| compound | space group | measured | method | remark | result |
|---|---|---|---|---|---|
| HfVWC$_2$ | R3m, rhombohedral | - | LDA | doubtful: it includes the strain energy of another functional's geometry | E$_f$ -0.51 eV atom⁻¹ |
| alpha-thorium disilicide | - | band gap 0 eV (ThSi2 type (tI12), a metal, no gap) | r²SCAN | - | theoretical energy gap 0.00 eV |